Simulation summary

- Hf2N2O (C2/m), -2% biaxial strain in the (001) plane: r2SCAN meta-GGA longest distance from Hf to its first shell of neighbours 2.364 Å, strain normal to the (001) plane 1.479 %
- TiHfZrTaSe8 (Cm), P = 2 GPa: r2SCAN+D3(BJ) longest distance from Hf to its first shell of neighbours 2.672 Å, change in volume -4.839 %
- HfSe3 (P2_1/m), -1% equibiaxial strain in (001): r2SCAN+D3(BJ) longest distance from Hf to its first shell of neighbours 2.847 Å, strain normal to the (001) plane 0.477 %
- Hf2Nb3MoN6 (Amm2), -1% equibiaxial strain in (001): r2SCAN meta-GGA longest distance from Hf to its first shell of neighbours 2.302 Å, strain normal to the (001) plane 0.635 %
- Na2CaHfTe4 (P2/m), -1% equibiaxial strain in (010): HSE06 hybrid DFT longest distance from Hf to its first shell of neighbours 2.952 Å, strain normal to the (010) plane 0.527 %
- HfMo3N4 (C2/m), -1% uniaxial strain along [001]: r2SCAN meta-GGA longest distance from Hf to its first shell of neighbours 2.241 Å, mean transverse strain 0.229 %
- Sc5HfN5 (C2/m), P = 6 GPa: r2SCAN meta-GGA longest distance from Hf to its first shell of neighbours 2.229 Å, change in volume -2.901 %
- Nb3HfO8 (Pmmm), -1% uniaxial strain parallel to [100]: r2SCAN meta-GGA longest distance from Hf to its first shell of neighbours 2.066 Å, mean transverse strain 0.332 %
- HfPtGe (Pnma), +1% equibiaxial strain in (010): r2SCAN meta-GGA longest distance from Hf to its first shell of neighbours 3.511 Å, strain normal to the (010) plane -0.987 %
- HfGeSeTe3 (Cmc2_1), P = 2 GPa: r2SCAN+D3(BJ) longest distance from Hf to its first shell of neighbours 2.986 Å, change in volume -6.473 %
- Hf3B4 (Immm): r2SCAN meta-GGA longest distance from Hf to its first shell of neighbours 2.759 Å
- Hf4FeCuP2 (Pm), +1% uniaxial strain parallel to [001]: r2SCAN meta-GGA longest distance from Hf to its first shell of neighbours 2.994 Å, mean transverse strain -0.286 %
- Hf3ZrPd4Ge4 (Cm), -0.5% uniaxial strain parallel to [100]: r2SCAN meta-GGA longest distance from Hf to its first shell of neighbours 3.315 Å, mean transverse strain 0.123 %
- HfRh5 (Cmmm), P = 2 GPa: r2SCAN meta-GGA longest distance from Hf to its first shell of neighbours 2.783 Å, change in volume -0.782 %
- HfZr2PdNi3Sb4 (Pm), +1.6% equibiaxial strain in (001): r2SCAN meta-GGA longest distance from Hf to its first shell of neighbours 3.276 Å, strain normal to the (001) plane -1.329 %